Calculated properties

r2SCAN gives calcium selenate (CaSeO4) (Ima2) a high-frequency dielectric constant ε∞ (r2SCAN) of 3.08.

r2SCAN gives SbAsTe2Se (C2/m) a high-frequency dielectric constant ε∞ (r2SCAN) of 25.53.

r2SCAN gives dicalcium hexaborate (Ca2B6O11) (P4bm) a high-frequency dielectric constant ε∞ (r2SCAN) of 2.98.

r2SCAN gives CaZr(BO3)2 (R-3) a high-frequency dielectric constant ε∞ (r2SCAN) of 3.29.

r2SCAN predicts that bismuth oxide (Bi2O3) (R3) has a high-frequency dielectric constant ε∞ (r2SCAN) of 4.86.

r2SCAN gives LaMoN3 (R3c) a high-frequency dielectric constant ε∞ (r2SCAN) of 11.79.

r2SCAN gives ScAsO4 (P2/c) a high-frequency dielectric constant ε∞ (r2SCAN) of 4.35.

In experiments on MgSe (rock-salt, Fm-3m), the electronic permittivity is 5.95. r2SCAN predicts that magnesium selenide (MgSe) (Pm-3n) has a high-frequency dielectric constant ε∞ (r2SCAN) of 3.50.

As measured, MgS (rock-salt, Fm-3m) has an electronic permittivity of 5.11. r2SCAN gives magnesium sulfide (MgS) (P42/mmc) a high-frequency dielectric constant ε∞ (r2SCAN) of 4.24.

Experiment gives TiO2 (rutile, P42/mnm) an electronic permittivity of 7 (single crystal, direction not clearly stated). r2SCAN predicts that titanium dioxide (TiO2) (P42/nnm) has a high-frequency dielectric constant ε∞ (r2SCAN) of 3.64.

r2SCAN gives magnesium cyanamide (MgCN2) (I-42d) a high-frequency dielectric constant ε∞ (r2SCAN) of 2.78.